First-principles data

Formula; Case; Functional; Remark; Bader atomic charge q(C) in the electronic ground state [e]; Atoms-in-molecules (AIM) charge on C with the core vacancy present and its charge counted [e]; Bader electrons gained by the adsorbate upon core-hole creation (overestimates the charge transfer)
amorphous SiO2 surface at a coverage of 4.1 OH per nm²; "C atom (in C3H9HfNO; bonded to 3 H and N) of the adsorbed product of the step (O)2Hf(NEtMe)2* + H2O → (O)2Hf(NEtMe)(OH)* + HNEtMe (earlier: Hf(NEtMe)4 binds at O-H and loses NEtMe as HNEtMe, then the grafted group loses NEtMe as HNEtMe to another O-H), adsorption density 0.69 nm⁻²"; r2SCAN on r2SCAN+rVV10 geometries; "one small patch, and a learned potential made the glass; the surface is metastable, as it has a lower form; the product may have lower forms"; 0.33; -0.74; 0.09